With transition-state theory on r²SCAN+rVV10, we obtain for the reaction Mo(cht)(CO)3 → Mo(cht)(CO)2* + CO* (Mo(cht)(CO)3 = tricarbonyl(cycloheptatriene)molybdenum) at a full inhibitor layer of butanal (bound by butanal → C4H7O* + ½ H2; 4.0 per nm²), less one molecule per cell, on bare W(110) (1.48 nm² cell, gas at 10 Pa) (remark: not checked against measurements; a higher saddle may lie on the way; a spectator ligand has slipped on or left its metal; from a constrained structure, not a true saddle; the inhibitors move aside, over an unknown barrier; with estimated vibrations) a log10 of the backward rate constant (s⁻¹) at 250 °C of 6.4.